{"compound": "a-InZnO (In:Zn = 1:2)", "system": "In atom (bonded to 6 O at 2.09 to 2.53 Å), quenched structure 7, no defects", "method": "HSE06 on r2SCAN geometries", "remark": "such values missed their lab check, which had only other elements; a learned potential made the glass", "¹¹⁵In quadrupolar coupling constant C_Q [MHz]": 380}
{"compound": "cubic Ir", "space_group": "Fm-3m", "system": "Cu_Ir-N_i pair, cell with 108 lattice sites, defect–defect distance 4.25 Å, 1 bridging host atom, N 4-fold coordinated to Ir", "method": "PBEsol on rescaled r2SCAN geometries", "remark": "not checked against measurements", "binding energy (positive for attraction) [eV]": 0.078}
{"compound": "substitutional Rh at the Si site 1.4 Å below the Si-terminated (011) surface of MnP-type RhSi", "system": "unit cell with b < a < c", "method": "r2SCAN+rVV10 on rescaled rev-vdW-DF2 geometries", "remark": "the same calculation in rev-vdW-DF2 missed its lab check on pure metals", "E_sub (Rh replacing Si, solid Rh and Si as references) [eV]": 3.07, "ΔE_seg (this site minus the equivalent site at 4.2 Å depth) [eV]": -0.47}
{"compound": "non-crystalline InGaZnO4", "system": "reaction Zn-O + NH3 → Zn-NH2 + H-O of one molecule with one Zn-O bond, at one 1.97 Å bond picked as typical, with the attacked Zn bonded to 5 O, and the leaving O to 1 Zn and 3 In at angles of 92°, 115° and 139° to the bond, with the molecule beside it, before it reacts", "method": "r2SCAN+rVV10", "remark": "a learned potential made the glass; other bonds change too", "net atomic charge on the attacked Zn (Bader) [e]": 1.33, "QTAIM charge of the leaving O atom [e]": -1.27, "Bader effective charge of the N atom originating from the molecule [e]": -1.37, "Bader charge on the transferred H atom [e]": 0.46}
{"compound": "bare Cu(111)", "system": "Al atom (in CH3Al; bonded to C, and to 3 Cu of the surface) of the adsorbed product of the step AlMe2* → AlMe* + Me* (earlier: AlMe3 monomer dissociates at its bond to Me), coverage 1.14 per nm²", "method": "r2SCAN+rVV10", "remark": "the product may have lower forms", "aluminum–carbon bond length [Å]": 1.95, "shortest Al–Cu_surf bond distance [Å]": 2.37, "longest Al–Cu bond length to the surface [Å]": 2.42, "z coordinate relative to the highest non-hydrogen atom of the slab without adsorbate [Å]": 1.9}
{"compound": "tetragonal Ta4N3", "space_group": "I4/mmm", "system": "carbon in an interstitial position (C_i), energetically preferred site, surrounded by 6 Ta, C chemical potential set by diamond", "method": "DFT (r2SCAN)", "remark": "not checked against measurements", "E_sol (no ZPE) [eV]": -0.40}
{"compound": "the aqueous reaction HF + SiF3(SiH2OH) → SiF4 + SiH3(OH)", "system": "undissociated molecules at 1 mol/L in pure water, no explicit solvent", "method": "PBE0-D3(BJ)/SMD//B3LYP-D4", "remark": "checked against only a few measurements; the continuum hydrates HF too weakly", "ΔG at 25 °C [kJ/mol]": -123.0}
{"compound": "a-In–Ga–Zn–O with cation ratio In:Ga:Zn = 1:2:1", "system": "O atom (bonded to 2 In and 2 Zn; 3.09 Å from the defect) at interstitial H (charge -1; as a hydroxyl; nearest metals Zn at 2.5 Å, Zn at 2.5 Å, Ga at 2.6 Å, Ga at 2.6 Å and Ga at 2.9 Å)", "method": "DFT (r2SCAN)", "remark": "not checked against measurements; a learned potential made the glass; metals trap two of the electrons, and in HSE06 such forms are almost never as stable as charge +1; includes a lasting rearrangement of the glass; without the cell's charged background, about 0.2 eV higher per unit of positive charge; with the core hole its sign may differ", "initial-state ΔBE(O 1s) vs. the O mean in the defect-free film [eV]": -0.28, "defect-induced initial-state shift in the O 1s binding energy of the same atom [eV]": -0.08}
{"compound": "unterminated a-Al2O3 slab", "system": "etch step CH3F(g) → CH3 (on 1 O) + F (on 1 Al), with the surface's O-Al and O-Al formed, and O-Al parted (CH3F breaking its C-F bond), simulation box with 1.11 nm² in-plane area", "method": "transition-state theory on r2SCAN+rVV10", "remark": "not checked against measurements; one patch of a glass that a learned potential made", "log₁₀[r(1 Torr, 250 °C)/s⁻¹] for reaction from the gas phase (r per free site)": -0.4, "log₁₀[r(1 Torr, 600 °C)/s⁻¹] for reaction from the gas phase (r per free site)": 0.8, "log10 of the rate constant in s⁻¹ for reaction from the adsorbed state at 25 °C": -6.7, "log10 of the rate constant in s⁻¹ for reaction from the adsorbed state at 250 °C": 1.5, "log10 of the rate constant in s⁻¹ for reaction from the adsorbed state at 600 °C": 5.9}
{"compound": "4H-SiC", "system": "carbon–chlorine complex (C_i–Cl_C), C(h) site, total magnetization 1 μ_B (q = 0) and 0 μ_B (q = -1)", "method": "hybrid DFT (HSE06)", "remark": "it has rearranged away from the named sites; such energies were too low in their lab check", "Franck-Condon photoionization energy for electron release from charge -1 [eV]": 0.68, "vertical emission energy for recombination of a valence band hole with the defect in charge state -1 [eV]": 2.46}
{"compound": "a-In–Ga–Zn–O with cation ratio In:Ga:Zn = 2:3:1", "system": "H atom (neighbours In at 1.74 Å (which has 4 O); nearest O at 2.67 and 2.84 Å) at interstitial H (charge -1; as H on metal; nearest metals In at 1.7 Å, Zn at 2.7 Å, Zn at 2.9 Å, Ga at 3.3 Å and Ga at 3.8 Å)", "method": "LAK on r2SCAN geometries", "remark": "such values missed their lab check, which had only other elements; a learned potential made the glass; usually not the lowest form at this charge; includes a lasting rearrangement of the glass", "electric quadrupole coupling constant C_Q of the ²H nucleus [MHz]": 0.061, "asymmetry η_Q of the quadrupole coupling tensor": 0.14}
{"compound": "a-In–Ga–Zn–O with cation ratio In:Ga:Zn = 3:2:1", "system": "O atom (bonded to 2 In and 2 Ga; 2.57 Å from the defect) at an O vacancy holding one H (charge -1; as H on metal; the missing O was bonded to 1 In, 2 Ga and 1 Zn; nearest metals Ga at 1.8 Å, Ga at 2.2 Å, In at 2.5 Å, Ga at 3.0 Å and Zn at 3.2 Å)", "method": "DFT (r2SCAN)", "remark": "not checked against measurements; a learned potential made the glass; it may ionize in a larger cell; metals trap two of the electrons, and in HSE06 such forms are almost never as stable as charge +1; includes a lasting rearrangement of the glass; without the cell's charged background, about 0.2 eV higher per unit of positive charge; with the core hole its sign may differ", "initial-state ΔBE(O 1s) vs. the O mean in the defect-free film [eV]": 0.26, "defect-induced initial-state shift in the O 1s binding energy of the same atom [eV]": -0.18}
{"compound": "reaction Ni(EtCp)2* → Ni(EtCp)* + (EtCp)* on Al/Ni-terminated NiAl(110) precovered with 4.9 C2H5 per nm²", "system": "slab area 1.64 × 10⁻¹⁴ cm² per cell", "method": "harmonic transition-state theory on rev-vdW-DF2", "remark": "this method missed its lab check on clean surfaces' barriers; only an estimate, as no saddle converged; may be too fast, as any rise to the separated fragments isn't counted", "log10 of the forward rate constant in s⁻¹ at 200 °C": -6.1, "log10 of the forward rate constant in s⁻¹ at 300 °C": -2.9, "log10 of the forward rate constant in s⁻¹ at 400 °C": -0.7, "log10 of the reactive sticking probability at 300 °C, assuming no blocking by the layer": -15.2}
{"compound": "sublimation Ti2(hmds)2(C3H9NSi)2(NMe2)2(s) → Ti2(hmds)2(C3H9NSi)2(NMe2)2(g) (C3H9NSi has SMILES C[Si](C)(C)[N-2])", "system": "molecular crystal, SG C2/c, 2 f.u./primitive cell", "method": "rev-vdW-DF2", "remark": "this method missed its lab check on differences between like compounds; this functional's sublimation energies depend on the pseudopotentials", "sublimation energy excluding zero-point and thermal contributions [kJ/mol]": 176.6, "heat of sublimation at 298 K (approximated as static energy − 2RT) [kJ/mol]": 171.6, "crystal dissociation energy into unrelaxed monomers [kJ/mol]": 181.6, "intramolecular energy change on going from the crystal conformation to the relaxed gas-phase conformation [kJ/mol]": -5.0}
{"compound": "a-In–Ga–Zn–O with cation ratio In:Ga:Zn = 1:4:1", "system": "O atom (bonded to 1 In and 2 Ga at 1.85 to 2.10 Å), quenched structure 5, no defects", "method": "HSE06 on r2SCAN geometries", "remark": "such values missed their lab check; a learned potential made the glass", "oxygen-17 quadrupolar coupling C_Q [MHz]": 6.04}
{"compound": "gaseous Zr(NMe2)3(SMe)", "system": "name: tris(dimethylamido)(methanethiolato)zirconium", "method": "ωB97X-D3(BJ)", "center-to-ligand d_min(Zr–N) [Å]": 2.017, "largest Zr–N separation between centre and ligand [Å]": 2.028, "zirconium–sulfur distance [Å]": 2.484, "min ∠N-Zr-N [deg]": 109, "maximum N–Zr–N valence angle [deg]": 112, "smallest N–Zr–S bond angle [deg]": 107}
{"compound": "a-GaZnO (Ga:Zn = 1:2)", "system": "Zn atom (neighbours O at 1.88 and 1.98 Å; H at 1.53 Å; nearest metal Zn at 3.15 Å; 1.53 Å from the defect) at an O vacancy with one H 2.4 Å away (charge -1; as H on metal; the missing O was bonded to 1 Ga and 3 Zn; the metals nearest to the vacant site are Zn at 1.6 Å, Ga at 1.8 Å, Zn at 2.0 Å, Zn at 2.5 Å and Zn at 3.5 Å)", "method": "DFT (r2SCAN)", "remark": "not checked against measurements; a learned potential made the glass; metals trap two of the electrons, and in HSE06 such forms are almost never as stable as charge +1; without the cell's charged background, about 0.2 eV higher per unit of positive charge; with the core hole its sign may differ", "initial-state ΔBE(Zn 1s) vs. the Zn mean in the defect-free film [eV]": 0.46, "defect-induced initial-state shift in the Zn 1s binding energy of the same atom [eV]": 0.22}
{"compound": "gas-phase dissociative electron attachment e⁻ + Hf(SiCl3)(NMe2)3 → Hf(SiCl3)(NMe2)2⁻ + NMe2", "method": "r2SCAN-D4//ωB97X-D3(BJ)", "remark": "not checked against measurements; a ground state's spin is unsure", "thermochemical threshold E_th(0 K) [eV]": 3.11}
{"compound": "a-InZnO (In:Zn = 2:1)", "system": "O atom (bonded to 3 In and 1 Zn; 2.78 Å from the defect) at an O vacancy with one H 3.3 Å away (charge -1; as H on metal; the missing O was bonded to 3 In and 1 Zn; the metals nearest to the vacant site are In at 1.8 Å, In at 1.9 Å, In at 2.0 Å, In at 3.4 Å and In at 3.5 Å)", "method": "DFT (r2SCAN)", "remark": "such values missed their lab check; a learned potential made the glass; metals trap two of the electrons, and in HSE06 such forms are almost never as stable as charge +1", "oxygen-17 quadrupolar coupling C_Q [MHz]": 1.47, "asymmetry η_Q of the quadrupole coupling tensor": 0.65}
{"compound": "protonolysis reaction GeH3F(g) + HF(g) → GeH2F2(g) + H2(g)", "method": "ωB97X-D3(BJ)", "entropy change from separated reactants to the transition state on the singlet potential energy surface at 298 K and 1 bar [J/(mol K)]": -129.7, "zero-point vibrational energy contribution to the enthalpy of activation from separated reactants along the singlet path [kJ/mol]": -0.1}
{"compound": "gaseous GeEt", "system": "name: ethylgermanium", "method": "binary-encounter-Bethe (BEB) theory on Hartree-Fock orbitals with an ωB97M-V threshold", "remark": "this method missed its lab check", "maximum of the total ionization cross section σ_ion(E) for electron collisions [Å²]": 10.0}
{"compound": "2H-MoSe2", "system": "rhodium-for-molybdenum substitution (Rh_Mo), chemical potentials referenced to the elemental phases", "method": "hybrid DFT (HSE06)", "remark": "a hybrid suits this metal reservoir poorly; not checked against measurements", "energy of defect formation with the Fermi level at the gap centre [eV]": 2.73, "thermodynamically stable charge state at E_F = E_VBM + E_g/2 [e]": 0.00, "E_form at the VBM (q = +1) [eV]": 2.32, "E_form at the VBM (q = 0) [eV]": 2.73, "E_form at the VBM (q = -1) [eV]": 3.69}
{"compound": "MgO", "space_group": "Fm-3m", "system": "B on Mg's site next to N on O's site, charge +1, spin 1/2, about Cs symmetry, nucleus: N with 1 B at 1.44 Å and 5 Mg at 2.23 to 2.50 Å, part of the defect and with the most spin", "method": "r2SCAN on HSE06 geometries", "remark": "this charge is never the stable one; in a test radical the isotropic part was over 25% off the all-electron value", "¹⁴N Fermi contact hyperfine constant [MHz]": 39.8, "nitrogen-14 anisotropic hyperfine parameter (A∥ − a)/2 [MHz]": 34.7}
{"compound": "(CH3)2NNH2(a) → CH3N(CH2)NH2(a) + H(a) on Ru(0001) precovered with 2.9 trimethylenemethane/nm²", "system": "1.02 nm² cell, tmm: trimethylenemethane", "method": "RPBE//rev-vdW-DF2", "remark": "the barrier may be too high, as the path starts above the reactants' lowest state", "apparent activation energy relative to the gas-phase reactant [eV]": 2.74, "coverage-induced shift of the transition-state energy from its clean-surface value, both relative to the gas phase [eV]": 2.53}
{"compound": "InAlP2 (P-4m2) with Mg on 12.5% of the Al sites (1.4×10²¹ cm⁻³)", "system": "ordered alloy, periodic array of neutral dopants, at the undoped r2SCAN lattice, no spin-orbit coupling", "method": "DFT (r2SCAN)", "remark": "the same calculation in HSE06 missed its lab check", "calculated band gap change of the undoped host at the same hole concentration in a jellium background [eV]": 0.054, "hole effective mass from the plasma frequency (undoped host in jellium, same p) [m_e]": 0.702, "bare plasma energy of the undoped host with the same number of holes in jellium [eV]": 1.63}
{"compound": "AlN", "system": "technetium-for-aluminum substitution (Tc_Al), total magnetic moment 1 μB for q = +1 and 0 μB for q = 0", "method": "DD-r2SCAN", "(0/1+) level relative to the valence band maximum [eV]": 3.36, "donor ionization energy (0/1+) [eV]": 3.29}
{"compound": "cubic CoAl", "space_group": "Pm-3m", "system": "stretched along [100], otherwise unconstrained", "method": "DFT (r2SCAN)", "remark": "run without spin, though a magnetic state lies lower at the highest stress", "stored elastic energy at 1% elongation [meV atom⁻¹]": 0.9, "stored elastic energy at 2.5% elongation [meV atom⁻¹]": 5.2, "stored elastic energy at 5% elongation [meV atom⁻¹]": 18.8, "stored elastic energy at 7.5% elongation [meV atom⁻¹]": 38.4, "stored elastic energy at 10% elongation [meV atom⁻¹]": 62.6, "stored elastic energy at 12.5% elongation [meV atom⁻¹]": 90.4}
{"compound": "β-Si3N4(0001) with 6.0 NH2 and 6.0 NH per nm²", "system": "reaction Si-N-H* + WF6 → Si-N-WF5* + HF (next cycle's ligand exchange; following N-H* + SiCl4 → N-SiCl3* + HCl and then N-SiCl3* + NH3 → N-SiCl2(NH2)* + HCl and then N-SiCl2(NH2)* + NH3 → N-SiCl(NH2)2* + HCl and then N-SiCl(NH2)2* + NH3 → N-Si(NH2)3* + HCl; the grafted Si is bonded to one NH of the surface), 1.50 nm² cell", "method": "r2SCAN+rVV10", "TS bond length of the new W-N bond [Å]": 2.14, "TS bond length of the scissile N-H bond [Å]": 1.21, "TS bond length of the scissile W-F bond [Å]": 2.59, "lower bound on the imaginary frequency of the transition state [cm⁻¹]": 370}
{"compound": "orthorhombic Ni2Si", "space_group": "Pnma", "system": "vacancy-mediated migration of cobalt, substitutional on the Ni site, paired with a Ni vacancy, b < a < c setting", "method": "optB86b-vdW on r2SCAN geometries", "remark": "not checked against measurements; activation energies built on it missed their lab check", "E_m along [010] [eV]": 1.29, "upper-bound migration barrier for diffusion in the (100) plane [eV]": 1.69, "upper bound on the migration barrier for three-dimensional diffusion [eV]": 1.84, "peak energy of the highest impurity–vacancy exchange step, measured from the most strongly bound impurity–vacancy pair [eV]": 1.29}
{"compound": "(001)-oriented anatase TiO2 after surface hydroxylation (4.7 × 10¹⁴ terminal OH groups/cm²)", "system": "surface Ti atom (bonded to 5 O, and to F of the adsorbate; 1.3 Å below the adsorbate-free surface's top heavy atom; one of 2 alike) beside reacted F2 (split into 2 × F (on Ti)), surface coverage 0.78 nm⁻²", "method": "PBEsol ΔSCF on r2SCAN+rVV10 geometries", "remark": "its lab check passed, but had no case like this; the real surface's full reconstruction is left out; its calibration, in a metal, may not carry over; other products may be lower; less sure for a transition metal in a compound", "binding energy E_b of the titanium 2p3/2 level with respect to the vacuum level of the surface without adsorbates (calibrated to one measured line) [eV]": 463.05}
{"compound": "tetragonal TiAl", "space_group": "P4/mmm", "system": "freestanding 1.16-nm-thick (111)-oriented thin film, slab of 5 atomic layers, Miller indices based on the 4-atom cell", "method": "DFT (r2SCAN)", "remark": "this method missed its lab check on elements' work functions; magnetic here, unlike the bulk, perhaps spuriously", "workfunction ϕ [eV]": 4.34}
{"compound": "non-crystalline Ga2O3", "system": "reaction Ga-O + NH3 → Ga-NH2 + H-O of one molecule with one Ga-O bond, single reaction site picked for a low TS: breaking bond 1.78 Å, first shell of attacked Ga 4 O, first shell of leaving O 2 Ga, angle at leaving atom 140°", "method": "r2SCAN on r2SCAN+rVV10 geometries", "remark": "the same calculation in r2SCAN+rVV10 missed its lab check on reaction energies; a learned potential made the glass; other bonds change too; the search is unsure in glasses with a metal; the attacked bond doesn't fully break", "reaction energy ΔE referenced to the isolated molecule and the bare glass, negative if favorable [eV]": -0.28}